First-principles data

With RPBE, we obtain for NiAl (CsCl structure) Σ3 (112)[1-10] STGB containing W substituted for Al (1.24 solutes per nm² of boundary) (remark: not checked against measurements) an E_seg (best site, relative to the matching site in bulk NiAl, negative if bound) of -0.11 eV.